DFT results

compound; system; theory; remark; infrared intensity (per cell, field normal to the surface) [km/mol]
α-cristobalite SiO2(101) with 4.9 single silanols per nm²; "band of the wag of CH2 bonded to C and N (the higher in wavenumber of 2 such; one mode per cell) at the reacting site after the step O-H* + SiMe3(NEt2) → O-SiMe2(NEt2)* + CH4, 1.6 nm² cell"; rev-vdW-DF2; "not checked against measurements; the product may have lower forms"; 0.5